Crystal	Space group	Theory	Result
calcium cadmium germanide (CaCdGe)	P-62m	DFT (r2SCAN)	Fermi-level DOS projected onto Ca 3d orbitals (per eV per Ca atom) 0.026; Fermi-level DOS projected onto Cd 4d orbitals (per eV per Cd atom) 0.002; Fermi-level DOS projected onto Ge 4s orbitals (per eV per Ge atom) 0.007; Fermi-level DOS projected onto Ge 4p orbitals (per eV per Ge atom) 0.055
strontium platinum oxide (SrPt2O4)	I4_1/a	DFT (r2SCAN)	Fermi-level DOS projected onto Sr 4d orbitals (per eV per Sr atom) 0.041; Fermi-level DOS projected onto Pt 5d orbitals (per eV per Pt atom) 0.87; Fermi-level DOS projected onto O 2p orbitals (per eV per O atom) 0.37